First-principles data

monoclinic SrZnF5 [C2/c, no. 15] / r2SCAN meta-GGA / magnetic moment: 0.00 μ_B/atom
tetragonal MnAgAu2 [P4/mmm, no. 123] / r2SCAN meta-GGA / magnetic moment: 1.09 μ_B/atom
tetragonal La3Mg2Ag [P4/mmm, no. 123] / r2SCAN meta-GGA / magnetic moment: 0.04 μ_B/atom
orthorhombic ScMn6Sn4Ge2 [Amm2, no. 38] / r2SCAN meta-GGA / magnetic moment: 0.00 μ_B/atom
K2Pd2UTe4 [C2/m] / r²SCAN+rVV10 / magnetic moment: 0.03 μ_B/atom
monoclinic Sr2PuBr6 [C2/m, no. 12] / r²SCAN+rVV10 / magnetic moment: 0.67 μ_B/atom
monoclinic Ba2CoTeO6 [C2/m, no. 12] / r²SCAN+U / magnetic moment: 0.00 μ_B/atom
cubic Ba6NpO8 [Fm-3m, no. 225] / r²SCAN+U / magnetic moment: 0.20 μ_B/atom
monoclinic Ba3GaI2 [C2/m, no. 12] / r²SCAN+rVV10 / magnetic moment: 0.00 μ_B/atom
hexagonal Rb3TcF8 [P63mc, no. 186] / r2SCAN meta-GGA / magnetic moment: 0.00 μ_B/atom
rhombohedral NiPd4 [R-3m, no. 166] / r2SCAN meta-GGA / magnetic moment: 0.47 μ_B/atom
orthorhombic FeCo2Ge2 [Pmma, no. 51] / r2SCAN meta-GGA / magnetic moment: 0.72 μ_B/atom